Computed values

crystal	space group	system	method	remark	result
orthorhombic Pca2₁ Hf0.5Zr0.5O2	-	clamped to the polar phase's (111) plane at -3% biaxial strain, in its own lowest orientation, one quasi-random Hf16Zr16O64 cell	r2SCAN+rVV10	not checked against measurements	energy referenced to the polar Pca21 film -0.8 meV per formula unit
gaseous tris(diethylamido)gallium (Ga(NEt2)3)	-	N atom (bonded to 2 C and Ga; one of 3 alike), isolated molecule	r2SCAN+rVV10	-	length of the N–C bond 1.45 angstrom; length of the N–Ga bond 1.83 angstrom
reaction Rh(CH2CHCHCH2)(Cp)* → Rh(CH2CHCCH2)(Cp)* + H* on Rh(211) precovered with 11.2 H per nm²	-	1.78 nm² cell	harmonic transition-state theory on RPBE//rev-vdW-DF2	may be too fast, as any rise to the separated fragments isn't counted	log10(k1/s⁻¹), forward step, T = 200 °C 7.6; log10(k1/s⁻¹), forward step, T = 300 °C 8.6; log10(k1/s⁻¹), forward step, T = 400 °C 9.3; log10(sr) at 300 °C, with sr the reactive sticking coefficient without blocking by the layer -9.5
NO over a complete fcc-hollow H adlayer on Ru(0001)	-	coverage 0.99 per nm², intact	r2SCAN+rVV10	not checked against measurements; a bond of the surface opens	Ead (negative values indicate attraction to the surface) -1.34 eV
bare Cu(111)	-	reaction RuO4 → RuO3* + O* at a full inhibitor layer of butylamine (bound by BuNH2 → C4H10N* + ½ H2; 6.1 per nm²), 1.48 nm² cell	r2SCAN+rVV10	not checked against measurements; from a constrained structure, not a true saddle; the top may be a constrained point on the way into the layer	ETS relative to the separated reactants 0.40 eV; transition-state energy difference between the inhibited and uninhibited surfaces (inhibited − uninhibited, each at its best site) 3.21 eV
gaseous ZrCp(NH2)2	-	name: diamido(cyclopentadienyl)zirconium	ωB97M-V without VV10//ωB97X-D3(BJ)	-	dipole moment μ 0.33 D
freestanding HfO2 membrane with (100) faces and 8 cation layers, derived from the tetragonal P42/nmc polymorph	-	indexed on a 3.6 × 3.6 × 5.2 Å cell, with 1 × (O replaced by NH) on each face per 37 Å² cell	LDA on r2SCAN+rVV10 geometries	not checked against measurements; the film left that phase as it relaxed, and what it became depends on the search	slab excess energy over the bulk crystal and isolated NH3 and H2O at 0 K, divided by the combined area of both faces 1.968 J m-2; E − E_ref (ref.: bulk monoclinic P21/c with isolated NH3 and H2O at 0 K) 679.3 meV per cation
aqueous [MoO3(C9H6NO)(OH)]²⁻	-	distorted octahedral, singlet, ligand bound by 1 phenolic O and 1 ring N; ligand, in any protonation state: 8-hydroxyquinolinate	B3LYP-D4/C-PCM with no outer waters	-	bond length r(O-H) at the H bearing the most positive charge 0.967 angstrom; ZPE correction 397.8 kJ mol⁻¹; CN of Mo 6
the gas-phase dissociative ionization e⁻ + SnMe2(vinyl) → SnMe2⁺ + C2H3 + 2 e⁻	-	-	CCSD(T)//ωB97X-D3(BJ)	not checked against measurements	thermochemical threshold at 0 K 9.78 eV
Ca2MgPd2	Immm	r2SCAN structure, axes a < b < c	r2SCAN + SOC	-	ballistic-limit conductance per cross-sectional area, current crossing the (001) plane 0.425 ×10¹⁵ S/m²; ballistic-limit conductance per cross-sectional area, current crossing the (100) plane 0.528 ×10¹⁵ S/m²; ballistic-limit conductance per cross-sectional area, current crossing the (010) plane 0.525 ×10¹⁵ S/m²; ballistic-limit conductance per cross-sectional area, current crossing the (110) plane 0.548 ×10¹⁵ S/m²; ballistic-limit conductance per cross-sectional area, current crossing the (101) plane 0.542 ×10¹⁵ S/m²; ballistic-limit conductance per cross-sectional area, current crossing the (011) plane 0.516 ×10¹⁵ S/m²
partially F-substituted Si(100)-(2×1):Cl (one Cl per dimer atom, 0.8 Cl nm⁻² exchanged for F)	-	1.18 nm² cell	rev-vdW-DF2//r2SCAN+rVV10	r2SCAN+rVV10 missed its lab check on level shifts	vacuum-level shift ΔE_vac from the unmodified surface, with the slab-interior potential as reference 0.05 eV
Mo(110), with half a layer of O in threefold hollows (2×1), after adsorbing 10.7 Cl per nm²	-	1.12 nm² cell	RPBE//r2SCAN+rVV10	a rebuilt layer, which a real surface needn't reach; r2SCAN+rVV10 missed its lab check on level shifts	work function (WF) 5.91 eV; work function change relative to the unmodified surface 1.01 eV
SnF4(001) facet	-	reaction Sn* + 4 F* + 2 HCl(g) → Sn vacancy + SnF2Cl2(g) + 2 HF(g) at a top Sn atom (originally bonded to 6 F), 1.65 nm² cell	r2SCAN+rVV10	this method missed its lab check on which materials etch	energy change of the overall reaction per etched atom 3.77 eV
V2B3	Cmcm	(111) top surface, current along [10-1], single crystal with fully diffuse surfaces	r2SCAN + a Boltzmann size-effect model	not checked against measurements; its bulk resistivity comes from a calculation that missed its lab check	electrical resistivity as a 5 nm thin film at 295 K 18.5 uOhm cm; electrical resistivity as a 10 nm thin film at 295 K 15.1 uOhm cm; electrical resistivity as a 20 nm thin film at 295 K 13.3 uOhm cm
AlF3 + Si2H6 → Al(SiH3)F2 + SiH3F (silylation, gas phase)	-	-	ωB97X-D3(BJ)	-	S(products) − S(reactants) at 298 K and 1 bar 20.9 J/(mol K); change in zero-point energy on reaction 1.1 kJ mol⁻¹
bixbyite In2O3	Ia-3	Si on In's site next to interstitial H, charge +2, on the In site with 6 O at 2.13 to 2.23 Å, atom: O with 1 H at 0.98 Å, 3 In at 2.16 to 2.23 Å and 1 O at 2.53 Å, 1.0 Å from the defect	PBEsol ΔSCF on r2SCAN geometries	such values missed their lab check	change in oxygen 1s binding energy from its perfect-crystal value 2.26 eV
excess nitrogen atom in a-W2N	-	mean over cells, without zero-point energy	RPBE on rescaled r2SCAN geometries	not checked against measurements; the glass itself settled at a site, which makes this unsure; a learned potential made the glass	E_sol (most stable site, per atom, vs. N2 gas) -0.88 eV
gas-phase reaction MoO3 → MoO2 + O	-	-	ωB97M-V//PBE0-D3(BJ)	not checked against measurements	heat of reaction, ΔH, at 298 K 556.0 kJ mol⁻¹
W	Im-3m	in shear on (123) along [11-1], other stresses relaxed	r²SCAN	-	initial shear modulus 173 GPa
zinc-blende BP	F-43m	Sb on B's site, neutral, 1e20 defects/cm³	PBEsol (partly with r2SCAN force constants) + T-matrix and Boltzmann transport	the same calculation in r2SCAN missed its lab check; rough, as its electronic state depends on the k-points	κL (300 K, defect mass perturbation only) 138 W/mK; κ_lat at 300 K with the defect modeled as a pure force-constant perturbation 167 W/mK
gaseous CrO2Cl	-	name: chlorodioxochromium	binary-encounter-Bethe (BEB) theory on Hartree-Fock orbitals with an ωB97M-V threshold	not checked against measurements; its ionization threshold is unsure; Hartree-Fock's electronic state may differ from DFT's	total cross section for ionization by electron impact at 100 eV 7.90 Å²; total cross section for ionization by electron impact at 200 eV 6.79 Å²; total cross section for ionization by electron impact at 500 eV 4.29 Å²; total cross section for ionization by electron impact at 1000 eV 2.68 Å²
reaction 2 NiCp2(g) + SiH3N(CH3)2(g) → Ni2Si(s) + 4 CpH(g) + CH3NCH2(g)	-	-	CCSD(T) with measured sublimation enthalpies and rev-vdW-DF2's formation energy of the solid	-	reaction enthalpy at 298 K -0.79 eV
aqueous SiF3-OSi(OH)2F + HF2⁻ reaction (Si–O cleavage, SiO2 cluster model)	-	3 further explicit waters, etchant at 1 mol/L, associative path	ωB97M-V/SMD//B3LYP-D4	this method missed its lab check	Gibbs free energy of activation ΔG‡ at 25 °C for the greatest climb from the reactants or any previously reached minimum 20.5 kJ mol⁻¹; log10(k_Eyring/s⁻¹) per bond at 25 °C with 1 mol/L etchant 9.2
SiCl4 + H2O → SiCl3OH + HCl TS (protolysis, gas phase)	-	singlet path	ωB97X-D3(BJ)	-	H-Cl distance (forming bond) 1.67 angstrom; BO_Mayer(H–Cl) of the forming bond 0.40
gas-phase reaction In(OiPr)3 → In(OH)(OiPr)2 + propene	-	-	ωB97M-V//PBE0-D3(BJ)	not checked against measurements	ΔrH(298 K) 63.5 kJ mol⁻¹; free energy change ΔG for the reaction at 298 K, 1 bar 4 kJ mol⁻¹; free energy change ΔG for the reaction at 500 K, 1 bar -38 kJ mol⁻¹; free energy change ΔG for the reaction at 700 K, 1 bar -81 kJ mol⁻¹
gas-phase reaction Sn(OH) → Sn + OH	-	-	a collision-limit estimate on r2SCAN-D4//PBE0-D3(BJ)	not checked against measurements; spin-orbit coupling is treated only roughly	log10(k∞,max/s⁻¹) at 200 °C -23.3; log10(k∞,max/s⁻¹) at 300 °C -16.7; log10(k∞,max/s⁻¹) at 400 °C -12.0
aqueous conversion of [Cu(H2PO4)2(H2O)4] (octahedral, doublet, ligand bound by 2 phosphoryl O, protonated at phosphoryl O ×4) to [Cu(H2PO4)2(H2O)3] (square pyramidal, doublet, ligand bound by 2 phosphoryl O, protonated at phosphoryl O ×4)	-	balanced by liquid water; ligand, in any protonation state: phosphate	PBE0-D3(BJ)/SMD//B3LYP-D4 with no outer waters	not checked against measurements	standard Gibbs energy change (ΔG°, 25 °C) -5.6 kJ mol⁻¹
amorphous InGaZnO4 surface with an OH density of 6.9 nm⁻²	-	reaction O-H* + Ru(EtCp)2 → O-Ru(EtCp)* + EtCpH (Ru(EtCp)2 = bis(ethylcyclopentadienyl)ruthenium) at a full inhibitor layer of butanethiol (bound by BuSH + OH* → C4H9S* + H2O; 5.2 per nm²), less one molecule per cell,, 1.16 nm² cell, gas at 10 Pa	transition-state theory on rev-vdW-DF2//r2SCAN+rVV10	not checked against measurements; a higher saddle may lie on the way; a lower path may exist; a spectator ligand has slipped on or left its metal; one patch of a glass that a learned potential made; the reference layer relaxed to a lower form; the slab has a lower form; with estimated vibrations	log10 of the net turnover frequency in s⁻¹ at 150 °C, neglecting competing reactions -43.8; log10 of the net turnover frequency in s⁻¹ at 250 °C, neglecting competing reactions -35.7; log10 of the net turnover frequency in s⁻¹ at 350 °C, neglecting competing reactions -30.3
Ag	Fm-3m	interstitial C	PBEsol + defect scattering theory	-	residual resistivity increase per at.% of defects, dilute limit 9.71 μΩ cm per at.%
AlN(10-10) (initially clean) + 1.1 HF(ads) per nm²	-	0.93 nm² cell	r2SCAN+rVV10	-	vacuum-level shift ΔE_vac from the unmodified surface, with the slab-interior potential as reference 0.46 eV
perovskite-phase SrTiO3 with Hf occupying 1 of the Ti sites in 4 formula units	-	(110) film clamped to the lattice of SrRuO3, space group P1, pseudocubic axes a ≤ b	LDA	not checked against measurements; for one orientation of the dopants; the cell is polar, so this may be a frozen ferroelectric's response; omits the quantum motion that keeps real SrTiO3 non-polar; includes local shifts around the defects	ionic polarisation (point-charge model, formal valences) 7.0 μC/cm2
gas-phase reaction Si(CH3)3(N(CH3)2) + C6H5OH → Si(CH3)3(OC6H5) + HN(CH3)2	-	second reactant: a molecular model of a phenolic hydroxyl; surface modeled: an oxidised carbon mask, or a resist	PBE0-D3(BJ)//ωB97X-D3(BJ)	not checked against measurements; part of the path wasn't followed, so the barrier may be higher	activation enthalpy at 298 K relative to the separated reactants on the singlet surface 43.6 kJ mol⁻¹